According to PBEsol on r²SCAN+rVV10 geometries, a freestanding (001)-oriented ZrO2 thin film 6 cation layers thick, cut from the ferroelectric orthorhombic Pca2_1 phase (c-axis polarization, (1×2) surface cell, passivated with 2 OH⁻ at the positive polar face and 2 H⁺ at the negative polar face, 1 Nb on Zr sites plus 1 N on O sites in a 53 Å² cell, dopants in the top cation layer at the positive polar face) (remark: not checked against measurements; includes a lasting rearrangement of the host) has an E_sol(Nb), monoclinic NbON consumed, monoclinic ZrO2 released of -0.567 eV per Nb.
According to ωB97M-V//ωB97X-D3(BJ), gaseous IrCp(CO)(NCMe) (name: (acetonitrile)(carbonyl)(cyclopentadienyl)iridium) has a ΔE_relax (cation, neutral geometry → rearranged cation geometry) of -1.37 eV.
At the r²SCAN+rVV10//rev-vdW-DF2 level, the reaction Al(C2H5)F* → Al(C2H5)* + F* on Al/Ru-terminated RuAl(110) (remark: this method puts whole depositions too far uphill; the slab's lower magnetic state isn't used) shows a reaction energy at infinite separation of the adsorbed species of 0.67 eV.
According to rev-vdW-DF2, the band of the bend of OH bonded to Si (one mode per cell) at the reacting site before the step Hf-O-H* + SiH(NMe2)3 → Hf-O-SiH(NMe2)2* + HNMe2 (earlier: HfCl4 binds at O-H and loses Cl as HCl, then H2O replaces the grafted group's Cl with OH, releasing HCl (three times)) on α-cristobalite SiO2(101) surface with 4.9 single silanol groups per nm² (cell area 1.6 nm²) (remark: such values missed their lab check in r2SCAN+rVV10) has a harmonic vibrational frequency of 1073 cm-1.
At the DD-PBE0 on HSE06 geometries level, the H interstitial paired with a Ga-on-Hf substitution in HZO (Pc) (polar orthorhombic phase, Hf and Zr in alternate (001) planes, charge +1, spin 1/2, about C1 symmetry, nucleus: Hf with 7 O at 2.02 to 2.23 Å, 2.02 Å from the atom with the most spin) (remark: a lower, rearranged state exists) shows a spin density integrated over the atom's Voronoi cell of -0.017 electrons.
According to PBEsol ΔSCF on r²SCAN+rVV10 geometries, a C atom (bonded to 3 H and N; one of 2 alike) of intact adsorbed SiMe3(NMe2) on bare Si0.5Ge0.5(100), with buckled dimers (p(2×2)) (coverage 0.82 per nm²) (remark: not checked against measurements; one random arrangement of the alloy) has a binding-energy offset of the C 1s XPS peak from that of C bonded to 3 H and one N in gas-phase N-(trimethylsilyl)dimethylamine of -0.23 eV.
At the rev-vdW-DF2 level, Ni(PF3) adsorbed on Al-terminated Ni2Al3(10-11) shows a minimum bond length from adsorbed-species nickel to surface aluminum of 2.31 angstrom, a d_min(Ni_ads-Ni_surf) of 2.52 angstrom, a length of the Ni–P bond in the adsorbed state of 2.03 angstrom and a length of the F–P bond in the adsorbed state of 1.59 angstrom.
At the r2SCAN level, GaP (F-43m) with Be on 6.25% of the Ga sites (1.5×10²¹ cm⁻³) (periodic array of neutral dopants, at the undoped r2SCAN lattice, site symmetry -43m) (remark: not checked against measurements) shows a mean Be nearest-neighbour bond length of 2.220 angstrom, a distance of Be from the ideal lattice position of 0.00 angstrom and a mean nearest-neighbour distance at the substitution site in the pristine host of 2.361 angstrom.
At the HSE06 on r²SCAN geometries level, an O atom (bonded to 3 In and 1 Ga; to 2 In and 1 Ga without the defect; 3.79 Å from the defect) at an O vacancy (charge 0; the missing O was bonded to 3 In and 1 Ga; nearest metals In at 1.6 Å, In at 2.0 Å, Ga at 2.4 Å, In at 2.4 Å and In at 3.7 Å) in a-In-Ga-O (cation ratio In:Ga = 1:1) (remark: such values missed their lab check; a learned potential made the glass) shows a nuclear quadrupole coupling constant C_Q of ¹⁷O of -2.85 MHz.
At the ωB97M-V/SMD//B3LYP-D4 level, the aqueous cleavage of the In-O bond of In(OH)2(H2O)-OSn(OH)3 (a cluster model of an oxide of In, Ga, Zn or Sn, such as IGZO or ITO) by water (hydrolytic cleavage in neat water with 3 additional explicit waters) (remark: this method missed its lab check; the metal has fewer neighbors than in many solids, so may react far more easily than its film; the metal may hold too few waters; ωB97M-V's barriers on metals are below measured ones; forms with a further bridge, which can be much lower, were left out) shows a gas-phase ΔE_el part of the activation Gibbs energy at 25 °C of -37.6 kJ mol⁻¹, a continuum solvation contribution to the Gibbs energy of activation at 25 °C of 82.3 kJ mol⁻¹, a ΔZPE‡ at 25 °C of 1.5 kJ mol⁻¹, a thermal enthalpy contribution to ΔG‡ at 25 °C of -3.1 kJ mol⁻¹ and an activation entropy term −TΔS‡ at 25 °C of 5.3 kJ mol⁻¹.
According to rev-vdW-DF2//r²SCAN+rVV10, the etch step (*N)2SiF2 + HF(g) + HF(g) → (*N)SiF3 + *NH + HF(g) (HF breaking the Si-N back bond, with a second HF as the proton's relay; once the site has reacted with 1 HF) on a-Si3N4 with 4.3 NH2/nm² and 4.3 NH/nm² (reacting Si: initial d(Si-F) = 1.59, 1.60 Å, d(Si-N) = 1.71, 1.73 Å, 1.71 Å bond broken, 1.16 nm² supercell) (remark: r2SCAN+rVV10 missed its lab check on barriers; a higher saddle may lie on the way; its edge-sharing tetrahedra may be unusually reactive; one patch of a glass that a learned potential made; one site of one small amorphous model; the surface is metastable, as it has a lower form) has a barrier height relative to the separated reactants of -0.38 eV and a reverse barrier from the adsorbed products of 0.97 eV.
According to HSE06, an Y-on-Hf substitution paired with a W-on-Hf substitution in monoclinic hafnium oxide (charge -1, spin 1, about C1 symmetry, nucleus: Hf with 7 O at 2.00 to 2.29 Å, 3.4 Å from the atom with the most spin) (remark: hardly checked against measurements for such a metal; the isotropic part lacks core polarization) has a principal component of A(¹⁷⁷Hf) with the smallest absolute value of 3.76 MHz, a ¹⁷⁷Hf A-tensor eigenvalue of intermediate magnitude of 4.23 MHz and a ¹⁷⁷Hf A-tensor eigenvalue of largest magnitude of 5.21 MHz.